First-principles data

RPBE//rev-vdW-DF2 run on elementary step chd* → cyclo[CH₂CHCHCHCHCH]* + H* on Mo(110) with coadsorbed Cl at 8.0 per nm², 1.12 nm² cell, chd: 1,3-cyclohexadiene (remark: the barrier may be too low, as DFT didn't follow the whole path) finished: ETS relative to the gas-phase reactant = 2.06 eV
optB88-vdW//rev-vdW-DF2 run on the reaction IrCl(CO)3* → IrCl(CO)2* + CO* on Ir(111) precovered with 5.8 CH3 per nm², 1.03 nm² cell (remark: the same calculation in rev-vdW-DF2 missed its lab check on clean surfaces' barriers; the saddle has no imaginary mode on a rigid slab; the layer rearranges into a higher form than its reference, and a lower one may exist) finished: ETS relative to the gas-phase reactant = -1.84 eV, coverage-induced shift of the transition-state energy from its clean-surface value, both relative to the gas phase = 1.37 eV
RPBE//rev-vdW-DF2 run on SiH₂I₂* → SiH₂I* + I* on tetragonal MoSi₂(112), Si-terminated, 9.7 CO nm⁻² precoverage, 1.24 nm² surface supercell (remark: the layer has a lower arrangement that the search missed; the barrier may be too high, as the path starts above the reactants' lowest state; the surface itself rearranges; counts from the reactant's rearranged layer; the top may be too high, as its layer is in a higher form than the reactant's; may include a further rebuilding of the surface) finished: ETS relative to the gas-phase reactant = 2.87 eV
RPBE//rev-vdW-DF2 run on reaction Ti(N(CH3)2)3(Cp)* → Ti(N(CH3)2)2(Cp)* + N(CH3)2* on Si-terminated C54-TiSi2(111) precovered with 8.8 Cl per nm², 1.82 nm² surface supercell (remark: the surface itself rearranges; counts from the reactant's rearranged layer; the top may be too high, as its layer is in a higher form than the reactant's; may include a further rebuilding of the surface; any barrier to entering the layer is left out) finished: ETS relative to the gas-phase reactant = 2.87 eV